ZnGaAlSe4 in I-4 by r²SCAN => second-order elastic constant C16 -0.1 GPa
La5Sn4 in Pnma by r²SCAN => second-order elastic constant C44 30.6 GPa, second-order elastic constant C55 23.6 GPa, second-order elastic constant C66 9.3 GPa
C14H11N2O11Tb in P-1 by r2SCAN+rVV10 => second-order elastic constant C45 0.7 GPa, second-order elastic constant C46 0.9 GPa, second-order elastic constant C56 -6.4 GPa
LaCuAl2 in Cmcm by r²SCAN => second-order elastic constant C44 61.3 GPa, second-order elastic constant C55 42.9 GPa, second-order elastic constant C66 54.0 GPa
C10H13NO2S in P-1 by r2SCAN+rVV10 => second-order elastic constant C11 13.7 GPa, second-order elastic constant C12 5.3 GPa, second-order elastic constant C13 8.3 GPa, second-order elastic constant C22 20.9 GPa, second-order elastic constant C23 8.2 GPa, second-order elastic constant C33 16.4 GPa
La3Si2 in P4/mbm by r²SCAN => second-order elastic constant C11 106 GPa, second-order elastic constant C12 41.9 GPa, second-order elastic constant C13 34.5 GPa, second-order elastic constant C33 93.2 GPa, second-order elastic constant C44 39.0 GPa, second-order elastic constant C66 21.1 GPa
ordered InSb0.75As0.25 in P-43m by r2SCAN+rVV10 => second-order elastic constant C11 69.2 GPa, second-order elastic constant C12 38.4 GPa, second-order elastic constant C44 30.8 GPa
NbMnFe in Imma by r²SCAN => second-order elastic constant C11 266 GPa, second-order elastic constant C12 75.3 GPa, second-order elastic constant C13 99.4 GPa, second-order elastic constant C22 294 GPa, second-order elastic constant C23 77.2 GPa, second-order elastic constant C33 260 GPa